α-cristobalite SiO2(101) with 4.9 single silanols per nm², band of the symmetric Hf-O stretch of O bonded to C and Hf (mixed with the O-C stretch of CH3 bonded to O; one mode per cell) at the reacting site after the step O-Hf(OMe)3* + H2O → O-Hf(OH)(OMe)2* + MeOH (earlier: Hf(OMe)4 monomer binds at O-H and loses OMe as MeOH), 1.6 nm² cell by rev-vdW-DF2 (remark: not checked against measurements; the product may have lower forms; less sure, as it couples to atoms that were held) → infrared intensity per cell for polarization perpendicular to the surface 14 km/mol
adsorbate-free Mo(110), band of the Si-Cl stretch of Cl bonded to Si (mixed with the symmetric Mo-Si stretch of Si bonded to Cl and three Mo; one mode per cell) at the reacting site after the step SiH2Cl2 → SiH2Cl* + Cl*, 1.1 nm² per periodic cell by GGA-PBEsol (remark: not checked against measurements; the product may have lower forms) → infrared intensity per cell for polarization perpendicular to the surface 75 km/mol
otherwise hydrogen-covered silicon (110) face, band of the Si-Si stretch of SiH3 bonded to Si (mixed with the motion of the slab's own bonds; one mode per cell) at the reacting site after the step Si2H6(g) → SiH3* + SiH3* (at two bonded surface atoms (bare Si and bare Ge)), 1.3 nm² per periodic cell by rev-vdW-DF2 (remark: not checked against measurements; the product may have lower forms; less sure, as it couples to atoms that were held) → infrared intensity per cell for polarization perpendicular to the surface 0.0 km/mol
O/Ru(0001) at θ = 1/4 ML, hcp hollow sites, (2×2), band of the C-H stretch of CH3 bonded to N (the highest in wavenumber of 4 such; one mode per cell) at the reacting site after the step Hf(NMe2)4 → Hf(NMe2)3* + NMe2*, 1.0 nm² per periodic cell by rev-vdW-DF2 (remark: not checked against measurements; the product may have lower forms) → infrared intensity per cell for polarization perpendicular to the surface 0.0 km/mol